Computed values

| Compound | Symmetry | Case | Functional | Result |
|---|---|---|---|---|
| Sn2GeSe3 | P3m1 | - | PBEsol | unit-cell edge length a 4.108 Å; c-axis length 10.14 Å |
| SbBO3 | P-1 | free-standing 2D crystal, 2-layer | PET-OMat-S+D3(BJ) (machine-learned potential) | cleavage energy E_cl 0.40 J/m² |
| Ge2SbS3 | P-1 | neutral Sb monovacancy, pure-element reservoirs, 36-atom supercell | rVV10 | formation enthalpy 0.30 eV |
| Pt5Sn | Cmmm | neutral Pt vacancy (site 2 of 3), 36-atom cell | TM | average DOS within approximately ±0.4 eV of the Fermi level 0.762 states/eV per atom |